Within r²SCAN+U, F6 Ni1 Sn2 [C2/c, no. 15] (remark: without LO-TO splitting) is found to have a highest zone-center phonon of 482 cm⁻¹.
Within HSE06 + spin-orbit coupling, holes in BaCeO3 [Imma] is found to have a Seebeck coefficient at 600 K (doping 1e+18 per cm³) of 704 μV/K, a Seebeck coefficient at 600 K (doping 1e+19 per cm³) of 507 μV/K, a Seebeck coefficient at 600 K (doping 1e+20 per cm³) of 318 μV/K and a Seebeck coefficient at 600 K (doping 1e+21 per cm³) of 167 μV/K.
H6 Mg1 O16 S4 [P2_1/c, no. 14] was studied in r²SCAN+rVV10 (remark: without LO-TO splitting), where its highest zone-center phonon equals 3134 cm⁻¹.
Within r²SCAN, Nb2 O7 Ti1 [Cm, no. 8] is found to have a mean electronic permittivity of 5.30.
Li1 Mn1 O4 V1 [Cmcm, no. 63] (at 300 K) was studied in r²SCAN+U, where its frequency below which heat is carried (50%) equals 79 cm-1 and its frequency below which heat is carried (90%) equals 173 cm-1.
Within r²SCAN+rVV10 and r²SCAN, Al1 Ga1 Mg1 Se3 Te1 [P1, no. 1] (remark: signs depend on the cell's orientation) is found to have a piezoelectric strain coefficient (d31) of 0.9 pC/N, a piezoelectric strain coefficient (d32) of -2.1 pC/N, a piezoelectric strain coefficient (d33) of 1.4 pC/N, a piezoelectric strain coefficient (d34) of -0.7 pC/N, a piezoelectric strain coefficient (d35) of 2.1 pC/N and a piezoelectric strain coefficient (d36) of -7.1 pC/N.
Within r²SCAN, delafossite AgScO2 is found to have a mean on site force constant (Ag) of 129 N/m, a mean on site force constant (Sc) of 238 N/m and a mean on site force constant (O) of 192 N/m.
Hf6 N1 [P-31m, no. 162] was studied in r²SCAN, where its mean phonon frequency (Hf) equals 119 cm-1 and its mean phonon frequency (N) equals 482 cm-1.